Calculated properties

Q: What does r²SCAN give for an O atom (bonded to 1 In and 2 Zn; 3.30 Å from the defect) at interstitial H (charge -1; as H on metal; nearest metals In at 1.9 Å, Zn at 1.9 Å, In at 2.3 Å, Ga at 3.1 Å and In at 3.3 Å) in low-density non-crystalline InGaZnO4 (mass density 4.75 g/cm³) (remark: not checked against measurements; a learned potential made the glass; usually not the lowest form at this charge; includes a lasting rearrangement of the glass; without the cell's charged background, about 0.2 eV higher per unit of positive charge; with the core hole its sign may differ)?
A: The initial-state ΔBE(O 1s) vs. the O mean in the defect-free film is -0.55 eV and the initial-state O 1s core-level shift (CLS) from the same atom's binding energy in the pristine structure is -0.24 eV.